Simulation summary

MgCdSeTe (R3m), Bi substituting for Cd, 1 in 16 by HSE (remark: doubtful: the k-mesh, or the interpolation on it, may be too coarse) -> calculated widest gap in the density of states around EF 1.683 eV, total spin magnetic moment of the cell 1 Bohr magnetons, maximum atom-resolved spin moment 0.008 Bohr magnetons
wolframite-type MgMoO4 (P2/c), Si substituting for Mg, 25% Si by MGGAC -> total spin magnetic moment of the cell 2.001 Bohr magnetons, maximum atom-resolved spin moment 0.803 Bohr magnetons
Si11C (P3m1), B substituting for C, 1 in 4 by HSE -> density of electronic states g(E) within roughly 0.4 eV on either side of the Fermi level 0.068 states/eV per atom
Y₂RuNi₃Ga₄ (P4̄m2), Sn replacing Ga (SnGa) (site 2 of 3), sublattice concentration 1/16 by r²SCAN -> energy of substitution 0.38 eV
IrB (P6̄m2) by HSE -> density of electronic states g(E) within roughly 0.4 eV on either side of the Fermi level 0.254 states/eV per atom
Rh4CoNi5 (C2/m) by LDA -> magnetic moment 0.51 μB per atom
La2PtSe (R-3m) by OFR2 -> density of electronic states g(E) within roughly 0.4 eV on either side of the Fermi level 0.745 states/eV per atom
GdInO3 (Pnma), (001) surface, 8.3 Å film by HSE -> magnetic moment 1.40 μB per atom
CuInO₃ (R3m) by MACE-MPA-0 (machine-learned potential) -> mean atomic volume 11.8 Å^3/atom
V₂W (I4/mmm), Cr replacing vanadium (Cr_V), sublattice concentration 1/18 by r²SCAN+rVV10 -> density of electronic states g(E) within roughly 0.4 eV on either side of the Fermi level 1.120 states/eV per atom
NbCo₄Ag (F4̄3m) by LDA -> density of electronic states g(E) within roughly 0.4 eV on either side of the Fermi level 1.310 states/eV per atom, electron spin polarization in an energy window around EF -41.64 %, shear modulus (VRH average) 107.6 GPa, Young's modulus (Voigt–Reuss–Hill average) 281.4 GPa, single-crystal elastic constant C11 373.1 GPa, single-crystal elastic constant C12 179.2 GPa
Ga₂Al₂P₃Sb (C2), neutral P-on-Al antisite (PAl), vs. pure elements, 32 atoms/cell by LDA (remark: doubtful: it includes the strain energy of another functional's geometry) -> formation energy 2.52 eV
Ge2Sb4STe7 (Cm), neutral Sb-on-Ge antisite (6-fold site), 42-atom cell, from the pure elements by rVV10 -> formation energy 0.22 eV
La₂Zn₃InAl₄ (P4̄m2), neutral In-on-Zn antisite (InZn) (4-fold site), vs. pure elements, 30 atoms/cell by r²SCAN -> formation energy 0.18 eV
HfP₂O₆F₂ (P3̄m1), atomically thin sheet, 1 monolayer by r²SCAN+D3(BJ)-ATM -> cleavage energy Ecl 0.23 J/m²
Rh₄NiZn (C2/m) by MS-B86bl (remark: doubtful: it includes the strain energy of another functional's geometry) -> E_f -0.05 eV/atom
NiCu₃ (R3̄m), (112̄0) surface, 3.7 Å thick by PET-OMat-S (machine-learned potential) -> γ_surf 1.93 J/m²
La₂Ru₂Ir₂As₃P (C2) by r²SCAN+SOC -> density of electronic states g(E) within roughly 0.4 eV on either side of the Fermi level 0.485 states/eV per atom
Au3VSe4 (P-43m) by PBEsol+DMFT -> largest lasting magnetic moment of any d shell in the paramagnetic regime 0.119 Bohr magnetons, largest unscreened (instantaneous) d-shell local moment 1.795 Bohr magnetons
TaNi₇ (Fm3̄m) by r²SCAN -> unit-cell edge length a 7.133 Å
SrAu₂ZnGa (I4̄m2), neutral Sr self-interstitial (Srᵢ), simulation box of 25 atoms by HSE -> density of electronic states g(E) within roughly 0.4 eV on either side of the Fermi level 0.330 states/eV per atom
Hf₅Co₄Pd (P4/mmm), (101) surface, 9.2 Å thick by HSE -> density of electronic states g(E) within roughly 0.2 eV on either side of the Fermi level 0.392 states/eV per atom, electron spin polarization in an energy window around EF 39.41 %, maximum atom-resolved spin moment 1.811 Bohr magnetons
IrNi3 (P4/mmm) by HSE -> calculated electronic band gap 0.00 eV
LaLuCu₂O₅ (Cm) by HSE -> density of electronic states g(E) within roughly 0.4 eV on either side of the Fermi level 0.165 states/eV per atom